With PBEsol on r2SCAN+rVV10 geometries, we obtain for a freestanding (010)-oriented monoclinic Hf0.5Zr0.5O2 (P21/c) thin film with a thickness of 6 cation layers (Hf and Zr in alternate planes, with 2 H2O taken up on each face per 27 Å² cell) (remark: not checked against measurements) an energy relative to the bulk monoclinic (P21/c) phase and free H2O at 0 K of -64.0 meV per cation.

Calculations on an unsupported 2-cation-layer HfO2 (101) slab cleaved from the tetragonal P42/nmc phase (indexed on a 3.6 × 3.6 × 5.2 Å cell, with 4 H2O taken up on each face per 45 Å² cell) with one-shot HSE06 on r2SCAN+rVV10 orbitals and geometries (remark: not checked against measurements; it may have no barrier to the lower form; only metastable) yield an energy relative to the bulk monoclinic (P21/c) phase and free H2O at 0 K of 8.0 meV per cation.